Computed values

Compound & System & Functional & Remark & Zr 3d5/2 core-electron binding energy (CEBE) from the adsorbate-free substrate's vacuum level on a scale anchored to one measured line [eV] \\
\hline
clean (-111)-oriented monoclinic ZrO2 surface & surface Zr atom (bonded to 6 O, and to O of the adsorbate; 1.4 Å below the adsorbate-free surface's top heavy atom) beside intact adsorbed MoO2Cl2, 0.75 nm⁻² coverage & HSE06 ΔSCF on r2SCAN+rVV10 geometries & its lab check passed, but had no case like this; its calibration, in a metal, may not carry over; at best metastable, as a reacted form is lower; less sure for a transition metal in a compound & 186.70 \\